First-principles data

Mg₆ZnS₇ (space group R3̄m) by PBEsol -> electron effective mass 0.40 m_e
BaSrZr2O6 (space group Pmm2) by r2SCAN (remark: doubtful) -> hole mass (harmonic mean over directions) 1.348 m_e